Computed values

- Tb2SnSe4 [#10]: hybrid DFT (HSE06) ρ_calc 6.08 g/cc, formation energy with respect to competing phases 48 meV per atom
- CsPd4Sb12 [#204]: DFT (r2SCAN) ρ_calc 7.55 g/cc, formation energy with respect to competing phases 19 meV per atom, cohesive energy of the solid 3.09 eV/atom, total density of states (TDOS) at EF 0.53 per eV per atom
- Hf2N [P42/mnm]: DFT (r2SCAN) ρ_calc 13.40 g/cc, formation energy with respect to competing phases 10 meV per atom, cohesive energy of the solid 7.25 eV/atom, total density of states (TDOS) at EF 0.40 per eV per atom
- ordered YSe0.8S0.2 [#139]: r2SCAN+rVV10 ρ_calc 5.69 g/cc, formation energy with respect to competing phases 17 meV per atom, cohesive energy of the solid 5.63 eV/atom, total density of states (TDOS) at EF 0.47 per eV per atom
- FeCo4Al [#12]: DFT (r2SCAN) ρ_calc 7.74 g/cc, formation energy with respect to competing phases 57 meV per atom, cohesive energy of the solid 4.72 eV/atom, total density of states (TDOS) at EF 0.73 per eV per atom
- Zr3GeO8 [#121]: r2SCAN+rVV10 ρ_calc 6.01 g/cc, formation energy with respect to competing phases 0 meV per atom, cohesive energy of the solid 7.07 eV/atom
- SmNi2Sb2 [#129]: DFT (r2SCAN) ρ_calc 8.72 g/cc, formation energy with respect to competing phases 26 meV per atom, total density of states (TDOS) at EF 0.39 per eV per atom
- Bi3InTa4O16 [#1]: DFT (r2SCAN) ρ_calc 9.06 g/cc, cohesive energy of the solid 6.05 eV/atom
- h-MnInO3 [#185]: r2SCAN+U ρ_calc 6.25 g/cc, formation energy with respect to competing phases 0 meV per atom
- Ca2IrO3 [#71]: DFT (r2SCAN) ρ_calc 6.77 g/cc, formation energy with respect to competing phases 174 meV per atom, cohesive energy of the solid 5.54 eV/atom, total density of states (TDOS) at EF 0.33 per eV per atom
- MgMnTe2 [#166]: DFT (r2SCAN) ρ_calc 5.40 g/cc, formation energy with respect to competing phases 92 meV per atom, cohesive energy of the solid 3.11 eV/atom
- NdSiBr [#164]: hybrid DFT (HSE06) ρ_calc 4.90 g/cc, formation energy with respect to competing phases -11 meV per atom